First-principles data

Crystal  Case  Method  Remark  Result
hydrolytic scission of the Si–N linkage of Si(OH)3-NH2, a molecular model of silicon nitride, facilitated by F⁻ in aqueous medium  3 further explicit waters, etchant at 1 mol/L, associative path  ωB97M-V/SMD//B3LYP-D4  this method missed its lab check  relative electronic energy of the pre-reactive complex (separated reactants set to zero) -59.3 kJ mol⁻¹; electronic energy ΔE of the first TS (formation of the silicon-oxygen bond) with the isolated reactants as zero -13.3 kJ mol⁻¹; E_elec rel. to isolated reactants (INT, adduct) -17.0 kJ mol⁻¹; ΔE(TS2, Si–N cleavage + H transfer) vs. separated reactants 0.5 kJ mol⁻¹; E_elec(PC) rel. to isolated reactants -107.0 kJ mol⁻¹
aqueous cleavage of the Si-O bond of Si(OSiH3)F2-OSiH3 (a cluster model of SiO2) by water (helped by acetic acid)  3 further explicit waters, etchant at 1 mol/L, associative path  ωB97M-V/SMD//B3LYP-D4  this method missed its lab check  relative electronic energy of the pre-reactive complex (separated reactants set to zero) -35.8 kJ mol⁻¹; electronic energy ΔE of the first TS (formation of the silicon-oxygen bond) with the isolated reactants as zero -29.2 kJ mol⁻¹; electronic energy of the first intermediate (adduct) relative to the separated reactants -43.3 kJ mol⁻¹; ΔE_elec of transition state TS2 (2-fold H transfer) vs. separated reactants -13.3 kJ mol⁻¹; E_elec rel. to isolated reactants (2nd intermediate, adduct) -45.6 kJ mol⁻¹; electronic energy ΔE of the third TS (transfer of H) measured from the isolated reactants -25.7 kJ mol⁻¹
aqueous reaction of HF with Si(OH)3–NHSiF3 (a molecular model of silicon nitride) to cleave the Si–N linkage  3 further explicit waters, etchant at 1 mol/L, associative path  ωB97M-V/SMD//B3LYP-D4  this method missed its lab check  relative electronic energy of the pre-reactive complex (separated reactants set to zero) -35.4 kJ mol⁻¹; electronic energy ΔE of transition state 1 (2 hydrogen transfers and Si–F bond formation) referenced to the free reactants -12.4 kJ mol⁻¹; electronic energy of the first intermediate (adduct) relative to the separated reactants -48.7 kJ mol⁻¹; electronic energy of TS2 (H transfer) relative to the separated reactants -26.2 kJ mol⁻¹; E_elec rel. to isolated reactants (2nd intermediate, adduct) -62.5 kJ mol⁻¹; electronic energy of the silicon–nitrogen bond cleavage transition state (TS3) referenced to the infinitely separated reactants -61.6 kJ mol⁻¹
Si–O bond rupture in the Si(NH2)2(OH)-OSiH3 cluster model of silicon oxynitride on reaction with H2O in aqueous medium  3 further explicit waters, in pure water, associative path  ωB97M-V/SMD//B3LYP-D4  this method missed its lab check  relative electronic energy of the pre-reactive complex (separated reactants set to zero) -36.3 kJ mol⁻¹; electronic energy ΔE of transition state 1 (2 hydrogen transfers and Si–O bond formation) referenced to the free reactants 10.7 kJ mol⁻¹; electronic energy of the first intermediate (adduct) relative to the separated reactants -76.0 kJ mol⁻¹; electronic energy of TS2 (H transfer) relative to the separated reactants -45.1 kJ mol⁻¹; E_elec rel. to isolated reactants (2nd intermediate, adduct) -60.5 kJ mol⁻¹; electronic energy of the third transition state relative to the separated reactants (Si-O forms and H transfer) -20.7 kJ/mol
the aqueous cleavage of the Si-Si bond of SiH(SiH3)2-SiH3 (a cluster model of silicon) by OH⁻ with N(CH3)4⁺  3 further explicit waters, etchant at 1 mol/L, its parts already together, associative path  ωB97M-V/SMD//B3LYP-D4  this method missed its lab check  relative electronic energy of the pre-reactive complex (separated reactants set to zero) -25.6 kJ mol⁻¹; electronic energy ΔE of the first TS (formation of the silicon-oxygen bond) with the isolated reactants as zero -16.9 kJ mol⁻¹; electronic energy of the first intermediate (adduct) relative to the separated reactants -35.9 kJ mol⁻¹; electronic energy change from the separated reactants to the second transition state, in which the Si–Si bond is cleaved -12.9 kJ mol⁻¹; relative electronic energy of the second intermediate (bond cleaved, new group at the center, separated reactants set to zero) -21.1 kJ mol⁻¹; electronic energy ΔE of the third TS (transfer of H) measured from the isolated reactants -13.3 kJ mol⁻¹
Si–O bond cleavage in Si(OH)2F-OSiH3 (a cluster model of SiO2) by HF together with H3O⁺ in aqueous solution  3 further explicit waters, etchant at 1 mol/L, its parts already together, associative path  ωB97M-V/SMD//B3LYP-D4  this method missed its lab check  relative electronic energy of the pre-reactive complex (separated reactants set to zero) -39.6 kJ mol⁻¹; ΔE_el(separated reactants → TS1, Si–F formation + H transfer) -19.6 kJ mol⁻¹; electronic energy of the first intermediate (adduct) relative to the separated reactants -58.2 kJ mol⁻¹; electronic energy of TS2 (H transfer) relative to the separated reactants -37.7 kJ mol⁻¹; E_elec rel. to isolated reactants (2nd intermediate, adduct) -43.8 kJ mol⁻¹; electronic energy of the silicon–oxygen bond cleavage transition state (TS3) referenced to the infinitely separated reactants -34.3 kJ mol⁻¹
N(CH3)4⁺-assisted Si–Ge cleavage by aqueous OH⁻ in the Si(GeH3)(OH)2-GeH3 model of SiGe  3 further explicit waters, etchant at 1 mol/L, its parts already together, associative path  ωB97M-V/SMD//B3LYP-D4  this method missed its lab check  relative electronic energy of the pre-reactive complex (separated reactants set to zero) -89.1 kJ mol⁻¹; electronic energy ΔE of the first TS (formation of the silicon-oxygen bond) with the isolated reactants as zero -47.4 kJ mol⁻¹; electronic energy of the first intermediate (adduct) relative to the separated reactants -85.2 kJ mol⁻¹; electronic energy of the second saddle point (Si-Ge breaking) relative to the separated-reactant asymptote -79.6 kJ mol⁻¹; relative electronic energy of the second intermediate (bond cleaved, new group at the center, separated reactants set to zero) -119.8 kJ mol⁻¹; electronic energy ΔE of the third TS (transfer of H) measured from the isolated reactants -91.5 kJ mol⁻¹
aqueous cleavage of the Si-Sb bond of SiH2(OH)-SbH2 (a cluster model of antimony-doped silicon) by water  3 further explicit waters, in pure water, direct path with no adduct  ωB97M-V/SMD//B3LYP-D4  this method missed its lab check  relative electronic energy of the pre-reactive complex (separated reactants set to zero) -29.7 kJ mol⁻¹; electronic energy of the first transition state relative to the separated reactants (Si-O forms, Si-Sb breaks and H transfer) 30.1 kJ/mol; electronic energy change from the separated reactants to the intermediate in which the bond is broken and the central atom bears a new group -8.8 kJ mol⁻¹; electronic energy of TS2 (H transfer) relative to the separated reactants 3.1 kJ mol⁻¹; E_elec(PC) rel. to isolated reactants -95.1 kJ mol⁻¹
cleavage of the Zn–O bond of the Zn(OH)(H2O)2–OGa(OH)2(H2O) cluster by HF in aqueous solution (model of In, Ga, Zn or Sn oxide, e.g. IGZO or ITO)  3 further explicit waters, etchant at 1 mol/L, a path on which the metal first binds the new group  ωB97M-V/SMD//B3LYP-D4  this method missed its lab check; includes the metal's uptake of water; the metal may hold too few waters; forms with a further bridge, which can be much lower, were left out  relative electronic energy of the pre-reactive complex (separated reactants set to zero) -95.2 kJ mol⁻¹; electronic energy ΔE of the first TS (formation of the zinc-fluorine bond) with the isolated reactants as zero -85.2 kJ mol⁻¹; E_el(intermediate) − E_el(separated reactants) with the bond intact and a new non-H2O ligand on the metal -101.5 kJ mol⁻¹; electronic energy of the second saddle point (Zn-O breaking) relative to the separated-reactant asymptote -80.4 kJ mol⁻¹; E_elec(PC) rel. to isolated reactants -96.2 kJ mol⁻¹
Ti–O bond cleavage in Ti(OH)2F-OTi(OH)3 (a cluster model of TiO2) by HF in aqueous solution  3 further explicit waters, etchant at 1 mol/L, a path on which the metal first binds the new group  ωB97M-V/SMD//B3LYP-D4  this method missed its lab check; includes the metal's uptake of water; the metal may hold too few waters; forms with a further bridge, which can be much lower, were left out  relative electronic energy of the pre-reactive complex (separated reactants set to zero) -72.6 kJ mol⁻¹; ΔE_el(separated reactants → TS1, Ti–F formation + H transfer) -56.7 kJ mol⁻¹; electronic energy of the 1st intermediate (target bond intact, non-water ligand added to the metal) minus the sum of the electronic energies of the isolated reactants -111.1 kJ mol⁻¹; electronic energy of TS2 (H transfer) relative to the separated reactants -67.6 kJ mol⁻¹; relative electronic energy of intermediate 2 with the bond uncleaved and a new ligand other than water at the metal center (separated reactants = 0) -84.3 kJ mol⁻¹; electronic energy of the titanium–oxygen bond cleavage transition state (TS3) referenced to the infinitely separated reactants -46.5 kJ mol⁻¹
Ge-Si bond oxidation by CH3CO3H(aq) (SiGe under native oxide, cluster model Ge(OSiH3)(SiH3)2-SiH3)  3 further explicit waters, etchant at 1 mol/L, multistep oxidation  ωB97M-V/SMD//B3LYP-D4  this method missed its lab check  relative electronic energy of the pre-reactive complex (separated reactants set to zero) -41.9 kJ mol⁻¹; ΔE_el(separated reactants → TS1, Si–O formation + H transfer) 14.2 kJ mol⁻¹; electronic energy of the intermediate relative to the separated reactants (with the bond whole) 6.0 kJ/mol; electronic energy of the second transition state relative to the separated reactants (Ge-O forms, Ge-Si breaks, O-O breaks and H transfer) 22.5 kJ/mol; E_elec(PC) rel. to isolated reactants -500.9 kJ mol⁻¹
aqueous reaction Ti(OH)3-NHTi(OH)3 + F⁻ (Ti–N cleavage, cluster model of an oxidized Ti nitride surface)  3 further explicit waters, etchant at 1 mol/L, a path on which the metal first binds the new group  ωB97M-V/SMD//B3LYP-D4  this method missed its lab check; includes the metal's uptake of water; the metal may hold too few waters; forms with a further bridge, which can be much lower, were left out  relative electronic energy of the pre-reactive complex (separated reactants set to zero) -110.1 kJ mol⁻¹; electronic energy ΔE of the first TS (formation of the titanium-fluorine bond) with the isolated reactants as zero -103.3 kJ mol⁻¹; E_el(intermediate) − E_el(separated reactants) with the bond intact and a new non-H2O ligand on the metal -133.4 kJ mol⁻¹; electronic energy of the second saddle point (Ti-N breaking) relative to the separated-reactant asymptote -106.6 kJ mol⁻¹; E_elec(PC) rel. to isolated reactants -160.1 kJ mol⁻¹
aqueous oxidation of the Si-Si bond of Si(OH)-Si under the dimer of a nine-atom cage cut from Si(100) and capped with H (a cluster model of silicon) by H2O2  3 further explicit waters, etchant at 1 mol/L, multistep oxidation  ωB97M-V/SMD//B3LYP-D4  this method missed its lab check  relative electronic energy of the pre-reactive complex (separated reactants set to zero) -37.1 kJ mol⁻¹; ΔE_el(separated reactants → TS1, Si–O formation + H transfer) 20.2 kJ mol⁻¹; E_elec rel. to isolated reactants (INT, adduct) 16.1 kJ mol⁻¹; electronic energy of the second transition state relative to the separated reactants (Si-O forms, Si-Si breaks, O-O breaks and 3 H transfers) 32.6 kJ/mol; E_elec(PC) rel. to isolated reactants -550.8 kJ mol⁻¹
oxidative reaction between the HO2⁻ ion and the Si–H bond of Si(GeH3)3–H (model cluster for SiGe) in aqueous medium  3 further explicit waters, etchant at 1 mol/L, multistep oxidation  ωB97M-V/SMD//B3LYP-D4  this method missed its lab check  relative electronic energy of the pre-reactive complex (separated reactants set to zero) -28.5 kJ mol⁻¹; electronic energy ΔE of the first TS (formation of the silicon-oxygen bond) with the isolated reactants as zero -25.2 kJ mol⁻¹; E_elec rel. to isolated reactants (INT, adduct) -37.9 kJ mol⁻¹; E_elec(PC) rel. to isolated reactants -468.8 kJ mol⁻¹
the aqueous cleavage of the Si-Si bond of Si(SiH3)2(OH)-SiH3 (a cluster model of silicon) by HF  3 further explicit waters, etchant at 1 mol/L, associative path  ωB97M-V/SMD//B3LYP-D4  this method missed its lab check  relative electronic energy of the pre-reactive complex (separated reactants set to zero) -32.0 kJ mol⁻¹; electronic energy ΔE of transition state 1 (2 hydrogen transfers and Si–F bond formation) referenced to the free reactants 9.0 kJ mol⁻¹; E_elec rel. to isolated reactants (INT, adduct) 4.0 kJ mol⁻¹; electronic energy of the second transition state relative to the separated reactants (Si-Si breaks and 2 H transfers) 42.4 kJ/mol; E_elec(PC) rel. to isolated reactants -130.4 kJ mol⁻¹
the aqueous cleavage of the Si-N bond of Si(NH2)3-NHSiF3 (a cluster model of silicon nitride) by F⁻  3 further explicit waters, etchant at 1 mol/L, associative path  ωB97M-V/SMD//B3LYP-D4  this method missed its lab check  relative electronic energy of the pre-reactive complex (separated reactants set to zero) -45.0 kJ mol⁻¹; electronic energy ΔE of the first TS (formation of the silicon-fluorine bond) with the isolated reactants as zero -17.8 kJ mol⁻¹; E_elec rel. to isolated reactants (INT, adduct) -39.1 kJ mol⁻¹; electronic energy of the second saddle point (Si-N breaking) relative to the separated-reactant asymptote 12.0 kJ mol⁻¹; E_elec(PC) rel. to isolated reactants -58.1 kJ mol⁻¹
the aqueous cleavage of the Si-N bond of Si(NH2)F2-N(SiH3)2 (a cluster model of silicon nitride) by acid hydrolysis with H3O⁺  3 further explicit waters, etchant at 1 mol/L, associative path  ωB97M-V/SMD//B3LYP-D4  this method missed its lab check  relative electronic energy of the pre-reactive complex (separated reactants set to zero) -36.4 kJ mol⁻¹; electronic energy ΔE of the first TS (formation of the silicon-oxygen bond) with the isolated reactants as zero -37.1 kJ mol⁻¹; electronic energy of the first intermediate (adduct) relative to the separated reactants -76.3 kJ mol⁻¹; electronic energy of TS2 (H transfer) relative to the separated reactants -73.7 kJ mol⁻¹; E_elec rel. to isolated reactants (2nd intermediate, adduct) -86.7 kJ mol⁻¹; electronic energy ΔE of the third TS (transfer of H) measured from the isolated reactants -52.7 kJ mol⁻¹
Si–O bond cleavage in Si(OSiH3)(OH)2-OSiH3 (a cluster model of SiO2) by HF in aqueous solution  4 further explicit waters, etchant at 1 mol/L, associative path  ωB97M-V/SMD//B3LYP-D4  this method missed its lab check  relative electronic energy of the pre-reactive complex (separated reactants set to zero) -46.6 kJ mol⁻¹; electronic energy ΔE of the first TS (formation of the silicon-fluorine bond) with the isolated reactants as zero -21.1 kJ mol⁻¹; electronic energy of the first intermediate (adduct) relative to the separated reactants -41.8 kJ mol⁻¹; electronic energy of TS2 (H transfer) relative to the separated reactants -34.8 kJ mol⁻¹; E_elec rel. to isolated reactants (2nd intermediate, adduct) -36.3 kJ mol⁻¹; electronic energy of the third intermediate (an adduct) with respect to the isolated reactants -34.8 kJ mol⁻¹
the aqueous cleavage of the In-O bond of In(OH)2(H2O)-OSn(OH)3 (a cluster model of an oxide of In, Ga, Zn or Sn, such as IGZO or ITO) by acid hydrolysis with H3O⁺  3 further explicit waters, etchant at 1 mol/L, hydrolysis  ωB97M-V/SMD//B3LYP-D4  this method missed its lab check; includes the metal's uptake of water; the metal may hold too few waters; forms with a further bridge, which can be much lower, were left out  relative electronic energy of the pre-reactive complex (separated reactants set to zero) -201.2 kJ mol⁻¹; electronic barrier to In–O bond scission measured from the separated reactants -162.8 kJ mol⁻¹; E_elec(PC) rel. to isolated reactants -166.1 kJ mol⁻¹
aqueous-phase hydrolysis of the In-O linkage by H3O⁺ in the InF2(H2O)-OIn(OH)2(H2O) cluster representing In2O3  3 further explicit waters, etchant at 1 mol/L, hydrolysis  ωB97M-V/SMD//B3LYP-D4  this method missed its lab check; includes the metal's uptake of water; the metal may hold too few waters; forms with a further bridge, which can be much lower, were left out  relative electronic energy of the pre-reactive complex (separated reactants set to zero) -187.7 kJ mol⁻¹; electronic barrier to In–O bond scission measured from the separated reactants -136.6 kJ mol⁻¹; E_elec(PC) rel. to isolated reactants -144.6 kJ mol⁻¹
HF2⁻-induced splitting of the Si–N bond of the water-solvated silicon nitride cluster SiF3-NH2  3 further explicit waters, etchant at 1 mol/L, associative path  ωB97M-V/SMD//B3LYP-D4  this method missed its lab check  relative electronic energy of the pre-reactive complex (separated reactants set to zero) -29.1 kJ mol⁻¹; electronic energy of the first intermediate (adduct) relative to the separated reactants -89.6 kJ mol⁻¹; ΔE_elec of transition state TS2 (2-fold H transfer) vs. separated reactants -72.7 kJ mol⁻¹; E_elec rel. to isolated reactants (2nd intermediate, adduct) -110.7 kJ mol⁻¹; ΔE‡_elec (separated reactants → TS3, Si–O bond formation) -105.9 kJ mol⁻¹; electronic energy of the third intermediate (an adduct) with respect to the isolated reactants -156.1 kJ mol⁻¹
Si-Si oxidation in the SiH2(OH)-SiH3 silicon cluster model by H2O2(aq)  3 further explicit waters, etchant at 1 mol/L, multistep oxidation  ωB97M-V/SMD//B3LYP-D4  this method missed its lab check  relative electronic energy of the pre-reactive complex (separated reactants set to zero) -31.8 kJ mol⁻¹; electronic energy ΔE of transition state 1 (2 hydrogen transfers and Si–O bond formation) referenced to the free reactants 26.7 kJ mol⁻¹; electronic energy of the first intermediate (adduct) relative to the separated reactants 19.0 kJ mol⁻¹; ΔE_elec of transition state TS2 (2-fold H transfer) vs. separated reactants 26.4 kJ mol⁻¹; E_elec rel. to isolated reactants (2nd intermediate, adduct) -15.1 kJ mol⁻¹; electronic energy of the third transition state relative to the separated reactants (Si-O forms, Si-Si breaks, O-O breaks and H transfer) 38.5 kJ/mol
the aqueous cleavage of the Si-N bond of Si(NHSiH3)3-NH2 (a cluster model of silicon nitride) by water (helped by NH3)  3 further explicit waters, etchant at 1 mol/L, associative path  ωB97M-V/SMD//B3LYP-D4  this method missed its lab check  relative electronic energy of the pre-reactive complex (separated reactants set to zero) -42.3 kJ mol⁻¹; ΔE_el(separated reactants → TS1, Si–O formation + H transfer) -4.1 kJ mol⁻¹; electronic energy of the first intermediate (adduct) relative to the separated reactants -25.6 kJ mol⁻¹; electronic energy of TS2 (H transfer) relative to the separated reactants -3.2 kJ mol⁻¹; E_elec rel. to isolated reactants (2nd intermediate, adduct) -68.6 kJ mol⁻¹; electronic energy of the silicon–nitrogen bond cleavage transition state (TS3) referenced to the infinitely separated reactants -61.4 kJ mol⁻¹
silicon nitride Si-N hydrolysis (aqueous, H2PO4⁻-assisted, cluster model Si(NH2)3-N(SiH3)2)  3 further explicit waters, etchant at 1 mol/L, associative path  ωB97M-V/SMD//B3LYP-D4  this method missed its lab check  relative electronic energy of the pre-reactive complex (separated reactants set to zero) -33.9 kJ mol⁻¹; electronic energy ΔE of the first TS (formation of the silicon-oxygen bond) with the isolated reactants as zero -12.5 kJ mol⁻¹; electronic energy of the first intermediate (adduct) relative to the separated reactants -57.4 kJ mol⁻¹; electronic energy of TS2 (H transfer) relative to the separated reactants -54.2 kJ mol⁻¹; E_elec rel. to isolated reactants (2nd intermediate, adduct) -73.7 kJ mol⁻¹; electronic energy ΔE of the third TS (transfer of H) measured from the isolated reactants -29.2 kJ mol⁻¹